Simulation summary

alpha-Al2O3 in R-3c, No. 167, defect pair of Ge on the Al site and Ca on the Al site (Ge(Al)–Ca(Al)), charge +2, spin 1, about C1 symmetry, nucleus: Al with 6 O at 1.80 to 2.15 Å, 5.86 Å from the atom with the most spin by r2SCAN on HSE06 geometries => quadrupole coupling constant CQ(²⁷Al) -6.98 MHz, Voronoi atomic spin population ρ -0.005 electrons